## Al4 As5 Bi1 In2 in No. 156, -2.25% biaxial strain in the (0001) plane, other dimensions held
HSE06 results
calculated direct gap E<sub>g</sub>,dir: 0.581 eV
total energy per atom referenced to zero strain: 13.64 meV/atom
average in-plane stress (σ<sub>xx</sub> + σ<sub>yy</sub>)/2 (tensile > 0): -3.877 GPa